First-principles data

[HSE06 on r²SCAN geometries] amorphous InGaZnO4, O atom (bonded to 1 In, 1 Ga and 2 Zn at 1.90 to 2.21 Å), defect-free, quenched sample 7 (remark: such values missed their lab check; a learned potential made the glass): ¹⁷O C_Q = 1.82 MHz
[r²SCAN+rVV10] 8-formula-unit SrHfO₃ perovskite supercell with 1 Ta substituted for Hf and 1 N for O, zero-stress geometry in P1, lowest-energy atomic arrangement found, axes chosen so that apc ≤ bpc ≤ cpc (remark: not checked against measurements): cell parameter a = 4.056 Å, b = 4.061 Å, lattice parameter c = 4.092 Å, formula unit volume Vfu = 67.41 Å3, avg. ∠M–X–M (X = anion linking MX₆ octahedra) = 158.5 degrees, maximum deviation of the cell angles from 90° = 0.1 degrees
[r²SCAN on HSE06 geometries] baddeleyite-type HfO₂, Y replacing Hf, charge +1, spin 1, about C1 symmetry, nucleus: O with 3 Hf at 2.04 to 2.16 Å, 2.7 Å from the atom with the most spin (remark: a lower, rearranged state exists; in a test radical the isotropic part was over 25% off the all-electron value): ¹⁷O A_iso = -8.73 MHz, axial component of the ¹⁷O hyperfine tensor, (A∥ − A_iso)/2 = -7.96 MHz
[optB88-vdW//rev-vdW-DF2] Ta(CH₃O)_ads → Ta_ads + CH₃O_ads step on the Si-terminated TaSi₂(101̄2) surface (remark: this method puts whole depositions too far uphill): reaction energy for separately adsorbed reactants and products = 1.04 eV
[DFT-r2SCAN] a Si vacancy near the interface of SiO2 on Si(110), 6.7 Å into the Si from interface 1, at a site bonded to 4 Si (remark: one site in one model; one charge is only metastable; a nearby site is lower; a lower state of another sort isn't counted; the same calculation in HSE06 missed its lab check): +2/+1 CTL with respect to the VBM of Si = -0.34 eV
[r²SCAN-D4//ωB97X-D3(BJ)] the gas-phase dissociative electron attachment e⁻ + BF(OH) → B(OH) + F⁻ (remark: not checked against measurements): 0 K thermochemical threshold energy = 2.15 eV
[CCSD(T)//ωB97X-D3(BJ)] gas-phase EI fragmentation pathway GeF₃ + e⁻ → GeF₂ + F⁺ + 2e⁻ (remark: not checked against measurements): 0 K thermochemical threshold energy = 20.19 eV
[DFT-r2SCAN] cubic BeTe (F4̄3m, No. 216), slip by 1/2[110] on (001), slip between atomic layers separated by 1.42 Å (remark: not checked against measurements): unstable stacking-fault energy, relaxed only along the normal = 2316 mJ/m², u_max/u_slip on the γ-line, with relaxation only perpendicular to the slip plane = 0.5, ideal shear strength (atoms relaxed only normal to the slip plane) = 19.32 GPa
[scalar-relativistic Hartree-Fock] an isolated pair of neutral Cl and Cu atoms, lowest electronic state found, relative to the separate atoms (remark: not checked against measurements): interaction energy ΔE_int at 1.8 Å = -1.190 eV
[ωB97M-V//ωB97X-D3(BJ)] gas-phase reaction GeHF₂⁻ → GeHF⁻ + F (remark: not checked against measurements): dissociation energy D_0 = 5.53 eV
[r²SCAN+rVV10] slab model of the monoclinic Hf₀.₅Zr₀.₅O₂ (011) surface (P21/c, free-standing, 8 cation layers), Hf planes alternating with Zr planes, H₂O coverage: 2 per 38 Å² cell on each face (remark: not checked against measurements; sensitive to the arrangement of H): magnitude of the vacuum-level step across the film = 0.12 eV, ionization potential change ΔI compared with the bare slab (bulk valence band top to vacuum level, both faces averaged) = 0.46 eV
[r²SCAN-D4/SMD//B3LYP-D4 with no outer waters] aqueous conversion of [Ni(H2P2O7)(H2O)5] (octahedral, triplet, ligand bound by 1 phosphoryl O, protonated at phosphoryl O ×2) to [Ni(H2P2O7)(H2O)4] (octahedral, triplet, ligand bound by 2 phosphoryl O, protonated at phosphoryl O ×2), balanced by liquid water; ligand, in any protonation state: pyrophosphate (remark: not checked against measurements): standard Gibbs energy change at 25 °C = -6.8 kJ/mol
[rev-vdW-DF2//r²SCAN+rVV10] SiH3(NiPr2) adsorbed on bare AlN(10-10), coverage 1.08 per nm², reacted: split into SiC6H16N (on Al and N) and H (on Al), 1 Si-H bond opened (remark: not checked against measurements; other products may be lower): ΔE_ads, reactive, from the gas phase (exothermic < 0) = -3.30 eV
[r²SCAN-D4//ωB97X-D3(BJ)] reactant complex of the gas-phase ligand exchange MoCp(CO)2(NO) + AlH3 → MoH(CO)2(NO) + AlH2Cp, calculated as a singlet (remark: not checked against measurements): enthalpy relative to the separated reactants at 298 K = -56.6 kJ/mol
[RPBE] Te migration along the Σ9 (221)[11̄0] symmetrical tilt grain boundary in fcc Ag (remark: the same calculation in r2SCAN missed its lab check): migration energy of the Te–vacancy pair on Ag sites along [11̄0] = 0.33 eV, migration energy of the Te–vacancy pair on Ag sites along [114̄] = 0.40 eV
[DFT-r2SCAN] interstitial oxygen in amorphous indium zinc oxide (In:Zn = 5:1), at a site where it rests at charge 0 as a peroxide ion, with O bonded to In at 2.19 Å, In at 2.26 Å, In at 2.37 Å, and O bonded to In at 2.18 Å, Zn at 2.20 Å, In at 2.23 Å (remark: a learned potential made the glass; not checked against measurements, and a related check on crystals missed; the RPA puts such levels lower in energy; one site in one model): transition level ε(0/2-) measured down from the CBM = 0.42 eV
[r²SCAN-D4//ωB97X-D3(BJ)] gas-phase EI fragmentation pathway MnOBr₂ + e⁻ → MnBr₂ + O⁺ + 2e⁻ (remark: not checked against measurements; the double hybrid and the other functionals disagree): 0 K thermochemical threshold energy = 16.99 eV
[scalar-relativistic LDA] an isolated pair of neutral Rb and Cs atoms, lowest electronic state found, relative to the separate atoms (remark: not checked against measurements): interaction energy ΔE_int at 1.4 Å = 68.51 eV, interaction energy ΔE_int at 1.5 Å = 50.19 eV, interaction energy ΔE_int at 1.6 Å = 36.25 eV, interaction energy ΔE_int at 1.8 Å = 19.18 eV, interaction energy ΔE_int at 2 Å = 10.17 eV, interaction energy ΔE_int at 2.2 Å = 5.344 eV
[RPBE] S substituting for Si at the coincidence interface of C54 TiSi2(001) with Ti-terminated TiN(111), one solute atom per 1.38 nm², matched at 7:19 surface cells, rotated by 4.2°, TiN strained by -3.1% and -3.6%, with a the shortest axis and c the longest (remark: not checked against measurements; an idealized interface, with no sites tried inside the TiN; the host has moments that may be an artifact; the interface was relaxed in a higher electronic state): minimum segregation energy over all sites, relative to a substitutional site in bulk TiSi₂ (negative if bound) = -1.19 eV
[DFT-HSE06] N vacancy near the Si₃N₄/GaN interface, polar faces of GaN, interface 2 between GaN (N face, (0001̄)) and amorphous Si₃N₄, 5.3 Å into the Si₃N₄, 3 Si nearest neighbours (remark: one site in one model; a metastable level; includes a wider rearrangement of the stack; the defect moves or rebonds away from this site; this method missed its lab check; includes rebonding): defect level above the GaN VBM for a change of charge from +1 to +2 with atoms frozen in the initial-state geometry = 0.29 eV, E(q = +2, geometry of q = +1) − E(q = +2, relaxed geometry) = 0.85 eV, mass-weighted atomic displacement on charge capture or emission, ΔQ (+2/+1) = 10.7 amu^½ Å
[RPBE + defect scattering theory] RhAl (Pm-3m), off-center O on Al's site (remark: not checked against measurements; may not be converged with the cell's size): dρ_0/dc (c → 0) = 33.2 μΩ cm per at.%
[r²SCAN-D4/SMD//B3LYP-D4] aqueous cleavage of the Ge-N bond of Ge(OH)3-NHGeH3 (a cluster model of germanium oxynitride) by HCl, 3 additional explicit water molecules, 1 M preassociated etchant, associative pathway (remark: this method missed its lab check): ΔG‡ at 25 °C (maximum rise in G from the reactants or any prior minimum) = 38.7 kJ/mol, log₁₀(k_TST/s⁻¹) per bond (25 °C, [preassociated etchant] = 1 M) = 6.0
[HSE06 on r²SCAN geometries] amorphous indium gallium zinc oxide with an atomic ratio of In:Ga:Zn = 5:1:6, O atom (bonded to 1 In and 2 Zn; 3.36 Å from the defect) at an O vacancy holding one H (charge +1; as H on metal; the missing O was bonded to 1 In, 1 Ga and 1 Zn; nearest metals Ga at 1.8 Å, In at 2.0 Å, Zn at 2.8 Å, In at 3.4 Å and Zn at 3.7 Å) (remark: such values missed their lab check; a learned potential made the glass): ¹⁷O C_Q = 4.95 MHz
[ωB97X-D3(BJ)] gaseous SeCl(NMe2), name: chloro(dimethylamido)selenium: Hirshfeld atomic charge of Se = 0.17 e, Hirshfeld atomic charge of Cl = -0.17 e, dimethylamido ligand charge (Hirshfeld) = -0.01 e
[HSE06-D3(BJ)//r²SCAN+rVV10] clean strained-Ge (001) surface (2×1, −3.0% in-plane strain), reaction SiHCl3(g) → SiHCl2* + Cl* (dissociative adsorption; the two halves go to the two atoms of one dimer) at whichever two nearby dimer atoms give the lowest path (bare Ge and bare Ge), A = 2.41 nm² per surface cell (remark: r2SCAN+rVV10 missed its lab check on barriers): Ea (relative to the adsorbed state) = 0.40 eV, ETS − E(separated reactants) = -0.15 eV, reverse barrier = 1.70 eV, Ea,overall (largest energy increase from any state to a later one) = 0.40 eV
[CCSD(T)//ωB97X-D3(BJ)] gas-phase EI fragmentation pathway Os(OH)₃ + e⁻ → [Os(OH)₂]⁺ + OH + 2e⁻ (remark: not checked against measurements; includes a large, rough spin-orbit shift; a ground state's spin is unsure): 0 K thermochemical threshold energy = 11.51 eV
[transition-state theory on ωB97M-V//r²SCAN+rVV10] a-Si₃N₄ surface bearing 4.3 NH₂ groups and 4.3 NH groups per nm², reaction [C5H9O2]* + Ru(tmm)(CO)3 → [C5H9O2]Ru(tmm)(CO)2* + CO (Ru(tmm)(CO)3 = tricarbonyl(trimethylenemethane)ruthenium) at a full inhibitor layer of pivalic acid (bound by tBuCOOH + NH2* → C5H9O2* + NH3; 3.4 per nm²), less one molecule per cell,, at a gas pressure of 10 Pa, in a 1.16 nm² simulation cell (remark: not checked against measurements; its edge-sharing tetrahedra may be unusually reactive; one patch of a glass that a learned potential made; the slab has a lower form; with estimated vibrations): log10 of net reaction events per site per second at 150 °C, disregarding competing reactions = -11.6, log10 of net reaction events per site per second at 250 °C, disregarding competing reactions = -9.5, log10 of net reaction events per site per second at 350 °C, disregarding competing reactions = -8.0
[rev-vdW-DF2] reaction Ti(N(CH3)2)2Cl* + AlH(CH3)2Cl* → Ti(N(CH3)2)2(CH3)Cl* + AlH(CH3)Cl* on Al-terminated Al3Ti(110): Al-C bond length in the transition state (breaking bond) = 2.22 Å, d(Ti–C) at the transition state for the incipient bond = 3.56 Å, magnitude of the TS imaginary frequency with the slab atoms held fixed = 185 cm-1, net QTAIM charge on the adsorbate in the transition state = -2.75 e, zero-point vibrational energy correction to the forward reaction barrier = 0.00 eV
[CCSD(T)//ωB97X-D3(BJ)] gas-phase dissociative electron attachment e⁻ + Si(vinyl)F2 → SiF2 + C2H3⁻ (remark: not checked against measurements): 0 K thermochemical threshold energy = 1.39 eV
[LAK] orthorhombic CuGe₆La₂ (Amm2, No. 38), r2SCAN-optimized geometry with lattice parameters b < a < c: ballistic conductance per unit area across the (111) plane = 0.309 ×10¹⁵ S/m²
[rev-vdW-DF2] the reaction chain-C6* → CCCCC* + C* on Si-terminated IrSi(011) (axes b < a < c), chain-C6: a chain of bare carbon atoms (remark: this method missed its lab check): energy barrier for the surface reaction from the adsorbed initial state = 1.98 eV
[r²SCAN+rVV10] perovskite SrTiO₃/SrSnO₃ (111) superlattice, 3/1 cation-layer stacking, stress-free, C2/m symmetry, apc ≤ bpc ≤ cpc (remark: this method missed its lab check; omits the quantum motion that keeps real SrTiO3 non-polar): soft-mode frequency along the a axis = 108 cm-1, soft-mode frequency along the b axis = 90 cm-1, frequency of the soft mode polarized along c = 90 cm-1, soft-mode fraction of the ionic dielectric tensor component ε_ion,aa = 0.11, ratio of the soft-mode dielectric strength to the ionic permittivity along b = 0.46, soft-mode fraction of the ionic dielectric tensor component ε_ion,cc = 0.46